Calculated properties

TASK predicts that N-decorated O vacancy near the interface of amorphous SiO2 on amorphous InGaZnO4 (2.2 Å into the amorphous InGaZnO4 from interface 1) (remark: one site in one model; a metastable level in HSE06; the glass itself may hold the carrier; the same calculation in HSE06 missed its lab check) has an ε(0/-1) − E_VBM, a-InGaZnO4 of 0.87 eV. HSE predicts that N-decorated O vacancy near the interface of amorphous Al2O3 on amorphous InGaZnO4 (0.2 Å into the amorphous InGaZnO4 from interface 1) (remark: one site in one model; a metastable level; includes a wider rearrangement of the stack; this method missed its lab check) has an ε(+3/+2) − E_VBM, a-InGaZnO4 of 1.51 eV.